Calculated properties

crystal, symmetry, system, functional, remark, result
P-site-doped InP (F-43m) with 6.1×10²⁰ As atoms per cm³ (3.12% of that sublattice), -, "non-SOC calculation, ordered array of charge-neutral dopants, undoped r2SCAN+rVV10 cell parameters", DFT (r2SCAN), not checked against measurements, conduction band velocity normalized to the undoped band's at the level one electron per dopant would reach (corrected for the dopant array's band folding) 1; spectral weight of the unfolded conduction band at the level corresponding to one electron per dopant 100 %; arsenic admixture in the conduction band at the level reached if each dopant gave one electron 1.1 %; host CB weight on the substitution site before doping (at EF for one electron per dopant) 1.2 %
C on O's site with added H near the interface of amorphous SiO2 on amorphous InGaZnO4, -, 6.7 Å into the amorphous InGaZnO4 from interface 2, DFT (r2SCAN), one site in one model; includes a wider rearrangement of the stack; an unsure charge correction; its depth differs with its charge; the passivant doesn't stay bonded at the defect; a nearby site is lower; a lower state of another sort isn't counted; not checked against measurements, "dissociation energy for release of a free H atom, EF = E_VBM of a-InGaZnO4 4.34 eV; energy required to remove the H atom to a free atom, with the Fermi level at midgap of amorphous InGaZnO4 3.59 eV; binding energy Eb referenced to an isolated H atom, positive for a bound state, for the Fermi level at the conduction band minimum of amorphous InGaZnO4 2.83 eV"
bixbyite In2O3, Ia-3, "Ca-on-In substitution, Wyckoff 24d, CN = 6 (O), d_avg = 2.19 Å", DD-RSH-CAM, the host's gap may be too wide; this method missed its lab check, transition level ε(+1/−1) measured from the VBM 1.82 eV; transition level ε(+1/−1) measured down from the CBM 1.85 eV
intermediate that forms as HF cleaves the Si–O bond of an aqueous SiF3-OSi(OH)3 cluster representing SiO2, -, "no further explicit waters, etchant at 1 mol/L, associative path; at this point: adduct", ωB97M-V/SMD//B3LYP-D4, -, Si-O WBO (bond to leaving group) 0.35; q_IAO(central Si) 2.12 e; IAO atomic charge on the departing O atom -0.83 e
HfO2 (amorphous) on WSe2 (monolayer), -, O atom (bonded to 3 Hf at 1.99 to 2.18 Å; 3.2 Å from the defect's centre; 6.3 Å into the amorphous HfO2 from the other interface) at an O vacancy (charge +2; 6.4 Å into the amorphous HfO2 from the interface) in a stack, HSE06 ΔSCF on HSE06+D3(BJ) geometries, atoms' shifts narrowly missed their lab check; one small model of the interface; includes a wider rearrangement of the stack; an unsure alignment; atoms move off their sites; the defect has rebonded away from its first site, defect-induced shift in the O 1s binding energy of the same atom 0.52 eV
"hydroxylated monoclinic HfO2(-111), with 2.3 terminal OH and 2.3 bridging OH per nm²", -, "band of the O-H stretch of hydrogen-bonded OH bonded to two Hf (3 modes per cell) at the reacting site before the step O-H* + TaCl5 → O-TaCl4* + HCl, 1.3 nm² cell", DFT (PBEsol), such values missed their lab check in r2SCAN+rVV10, intensity-weighted average harmonic wavenumber 2681 cm⁻¹
short-circuited TiN(111)/Hf0.5Zr0.5O2(001)/TiN(111) capacitor with a polar Pca2_1 film and Ti-terminated electrodes, -, "ordered-alloy film of 8 cation layers, rocksalt TiN strained to the film lattice, monodomain with sharp interfaces, P relative to cubic fluorite, 1/2 F added per outermost cation at the top interface, P directed away from the top electrode", RPBE on r2SCAN+rVV10 geometries, not checked against measurements, internal electric field along the film normal (positive along the polarization) -1.5 MV/cm
non-crystalline SiO2 having 1.4 free OH groups per nm² of surface, -, "one impact of a neutral 25 eV Ne atom, perpendicular impact, aimed 0.34 Å laterally from an O atom lying 0.6 Å beneath the top and 1.46 Å from a Si atom 1.2 Å beneath the top, 0 K slab", r2SCAN molecular dynamics, "not checked against measurements; the total energy wasn't well conserved; one trajectory, not a mean; a learned potential made the glass", KE of reflected Ne 1.03 eV; ratio of outgoing to incoming kinetic energy for scattered neon 4.1 %
"indium zinc oxide (amorphous, 5 In per 1 Zn)", -, "O atom (bonded to 4 In; 3.90 Å from the defect) at an O vacancy (charge +2; the missing O was bonded to 4 In; nearest metals In at 2.3 Å, In at 2.7 Å, In at 2.7 Å, In at 2.8 Å and In at 3.4 Å)", DFT (r2SCAN), such values missed their lab check; a learned potential made the glass, ¹⁷O C_Q -2.95 MHz; quadrupolar asymmetry parameter ηQ 0.14
amorphous Al2O3 with an OH coverage of 7.2 nm⁻², -, "etch step HCl(g) → Cl (held as an anion, near the surface but with no covalent bond to it) + H (on 1 OH), with the surface's O-H formed, and O-H parted (HCl splitting its H-Cl bond, starting over Al and O), 1.11 nm² supercell", ωB97M-V//r2SCAN+rVV10, "not checked against measurements; one patch of a glass that a learned potential made; the surface is metastable, as it has a lower form", "adsorption energy E_ads prior to reaction, with negative values for exothermic adsorption -0.46 eV; energy of reaction, separated reactants to product -1.31 eV"
Dy2O3, Ia-3, "Cu-on-Dy substitution, at the 8a Wyckoff position with 6 O nearest neighbours, average distance 2.28 Å", hybrid DFT (HSE06), this method missed its lab check on levels, ZPL for capture of a valence-band hole (initial charge state -2) 3.60 eV; Franck–Condon shift for hole capture at charge -2 1.85 eV; mean energy of the phonons coupled to hole capture by a centre of charge -2 35 meV; Huang–Rhys factor (lower bound) for hole capture in the -2 charge state 52.8; classical NMP hole-capture barrier (initial charge state -2) 0.41 eV; vertical emission energy for radiative hole capture by the -2 state 1.75 eV
gas-phase dissociation Sc(NH2)(OEt)2 → Sc(OEt)2 + NH2, -, -, r2SCAN-D4//ωB97X-D3(BJ), not checked against measurements, ΔE_diss(0 K) 4.06 eV
Ho-doped polar orthorhombic HfO2 (Pca2₁) with Ho on 18.8% of cation sites and charge-compensating vacancies on 4.69% of O sites, -, "zero external stress, one Hf26Ho6O61 SQS supercell, one domain, index 1 for the long axis and 3 for the polar axis, pointing along P relative to fluorite", DFT (r2SCAN), not checked against measurements; the polar phase is strongly distorted, stiffness coefficient C44 75 GPa; stiffness coefficient C55 60 GPa; stiffness coefficient C66 82 GPa
cleavage of W(CH3)6* into W(CH2)(CH3)5* + H* on a tetragonal WSi2(112) slab terminated by Si and pre-covered by 4.8 CH3 per nm², -, supercell area of 1.24 nm², optB88-vdW//rev-vdW-DF2, "the same calculation in rev-vdW-DF2 missed its lab check on clean surfaces' barriers; a lower path, on which other bonds change too, may exist", activation energy (Ea) relative to the adsorbed reactant state 2.24 eV; transition-state energy referenced to the vapour-phase reactant 1.74 eV
β-Si3N4 (0001) surface without adsorbates, -, "Si atom (in C6H17N2Si; bonded to 2 C and 2 N, and to N of the surface) of reacted SiMe2(NMe2)2 (split into C6H17N2Si (on N and Si) and H (on N)), areal coverage of 0.67 per square nanometer", r2SCAN ΔSCF on r2SCAN+rVV10 geometries, "not checked against measurements; the surface is metastable, as it has a lower form; other products may be lower", Si 2p3/2 core-level shift relative to Si bonded to 2 N and 2 C in gas-phase SiMe2(NMe2)2 1.65 eV; initial-state part of the Si 2p3/2 shift (relative to Si bonded to 2 N and 2 C in gaseous SiMe2(NMe2)2) 3.21 eV; final-state (screening) part of the Si 2p3/2 shift (relative to Si bonded to 2 N and 2 C in gaseous SiMe2(NMe2)2) -1.56 eV
CTa, Fm-3m, "under (110)[1-10] shear, all other stress components relaxed", DFT (r2SCAN), not checked against measurements; in r2SCAN an instability sets in before the peak, critical engineering shear strain at the stress peak 19.8 %
freestanding (001)-oriented tetragonal ZrO2 (P42/nmc) thin film with a thickness of 4 cation layers, -, "indexed with a = 3.6 Å, b = 3.6 Å, c = 5.2 Å, coverage of 2 H2O per 26 Å² on each surface", one-shot HSE06 on r2SCAN+rVV10 orbitals and geometries, not checked against measurements; it may have no barrier to the lower form; sensitive to the arrangement of H; only metastable; the k-mesh can miss a band edge, average bulk-based EA of the two surfaces 0.29 eV
Fe_2 on clean GaAs(110), -, most stable three-dimensional or standing geometry, r2SCAN+rVV10, an atom lies within the surface, "minimum Fe-Fe interatomic distance in the cluster 2.41 Å; closest contact with a surface Ga atom 2.43 Å; net Bader charge of the cluster 0.90 e; ms of the cluster (Hirshfeld, net) 5.8 Bohr magnetons; adhesion energy from a single-point free-cluster reference at the supported geometry (positive if bound) 4.04 eV"
"Ge(100)-(2×1) fully covered by OH–Ge–Ge–H dimers, all oriented the same way within the row", -, "etch step (*Ge)2(*GeH)Ge(OH) + HF(g) → (*Ge)2(*GeH)GeF + H2O(g) (HF replacing OH), at the Ge coordinated before reaction to one O (1.80 Å) and three Ge (2.44, 2.45, 2.52 Å), the 1.80 Å bond breaking, 1.28 nm² cell", transition-state theory on RPBE//r2SCAN+rVV10, r2SCAN+rVV10 missed its lab check on barriers, log10(r/s⁻¹) for barrier crossing per vacant site from the gas at 1 Torr and 250 °C -0.2; log10(r/s⁻¹) for barrier crossing per vacant site from the gas at 1 Torr and 600 °C 0.6; log base 10 of the per-second reaction rate constant of the adsorbed species at 25 °C 0.7; log base 10 of the per-second reaction rate constant of the adsorbed species at 250 °C 5.5; log base 10 of the per-second reaction rate constant of the adsorbed species at 600 °C 8.1
wurtzite OZn, P6_3mc, "pair made of a S-on-O substitution and a Cu-on-Zn substitution, charge +2, spin 1/2, about C1 symmetry, nucleus: Cu with 2 O at 1.82 Å, 1 S at 2.18 Å and 2 Zn at 2.59 to 2.72 Å, part of the defect and with the most spin", PBEsol on HSE06 geometries, not checked against measurements, ⁶³Cu quadrupole coupling constant CQ -30.1 MHz
gaseous SnH2, -, name: tin dihydride, G0W0@ωB97X-D3(BJ)//ωB97X-D3(BJ), not checked against measurements, "EB of occupied level 2 (numbered from the HOMO, degenerate levels grouped) 11.0 eV; EB of occupied level 3 (numbered from the HOMO, degenerate levels grouped) 15.9 eV"
MnCl2(10-14), -, "reaction Mn(acnac)* + Cl* → Mn vacancy + MnCl(acnac)(g) (acnac = 4-iminopent-2-en-2-olate) at a top Mn atom (originally bonded to 5 Cl), 1.58 nm² cell", rev-vdW-DF2//r2SCAN+rVV10, not checked against measurements, desorption energy (E_des) of the etch product 1.97 eV
2H-MoTe2 (P63/mmc) with Se on 2.08% of the Te sites (5.4×10²⁰ cm⁻³), -, "bulk layered crystal, periodic array of neutral dopants, at the undoped r2SCAN+rVV10 lattice, no spin-orbit coupling", HSE06 on r2SCAN+rVV10 geometries, not checked against measurements, electron–dopant scattering potential (rms matrix element × cell volume) for states 0.59 Å⁻¹ apart and 0.02 eV from the band edge 3 eV Å³
interface-near V_Si beneath pseudomorphically strained Ge on Si(001), -, "2.1 Å into the Si from interface 1, at a site bonded to 4 Si, Fermi level at the VBM of Ge, against Si", HISS, one site in one model; a nearby site is lower; not checked against measurements, E_form(q = -2) 4.47 eV